Simulation summary

- hexagonal HfCoGa (11-21) (P-62m, no. 189): r2SCAN H adsorption energy (r2SCAN) -1.11 eV, DFT-r2SCAN CH3 adsorption energy -0.37 eV, atomic hydrogen adsorption energy minus CH3 adsorption energy from the r²SCAN meta-GGA -0.73 eV
- hexagonal TbCu2Al3 (10-10) (P6/mmm, no. 191): r2SCAN H adsorption energy (r2SCAN) -0.634 eV, DFT-r2SCAN CO adsorption energy -1.36 eV, atomic hydrogen adsorption energy minus CO adsorption energy from the r²SCAN meta-GGA 0.72 eV
- tetragonal Ti3AlN (P4/mbm, no. 127): r2SCAN H adsorption energy (r2SCAN) -0.779 eV
- monoclinic Zr2Ta3Si4 (100) (P21/c, no. 14): r2SCAN H adsorption energy (r2SCAN) -0.72 eV
- orthorhombic Zr4C3O (201) (Cmmm, no. 65): r2SCAN H adsorption energy (r2SCAN) -0.02 eV
- orthorhombic manganese tetraboride (101) (Pnnm, no. 58): r2SCAN H adsorption energy (r2SCAN) -0.67 eV, S adsorption energy (r2SCAN) -1.66 eV, r2SCAN adsorption energy of H relative to that of S 0.98 eV
- tetragonal Ta5W4 (110) (I4/mmm, no. 139): r2SCAN H adsorption energy (r2SCAN) -1.12 eV
- hexagonal MnCu4In (10-10) (P63mc, no. 186): r2SCAN H adsorption energy (r2SCAN) -0.28 eV, DFT-r2SCAN CH3 adsorption energy 0.62 eV, atomic hydrogen adsorption energy minus CH3 adsorption energy from the r²SCAN meta-GGA -0.89 eV